First-principles data

an adatom of Ti on free-standing monolayer 2H-WS2 was studied in r²SCAN+rVV10 (remark: the same atoms are lower as another defect; not checked against measurements), where its binding energy of the free neutral atom to the sheet (positive if bound) equals 1.90 eV.
A pair made of magnesium on the silicon site and a missing silicon atom in 4H-silicon carbide (4H polytype, charge +1, spin 3/2, on the quasi-cubic site of Si and the quasi-cubic site of Si, about C1 symmetry, nucleus: Mg with 4 C at 2.10 to 2.49 Å, part of the defect, 3.6 Å from the atom with the most spin) was studied in PBEsol on HSE06 geometries (remark: a state with opposed spins is lower; the ground state is unsure; the isotropic part lacks core polarization), where its ²⁵Mg isotropic hyperfine coupling constant equals 1.47 MHz and its axial component b of the ²⁵Mg hyperfine tensor (A∥ = A_iso + 2b) equals -0.80 MHz.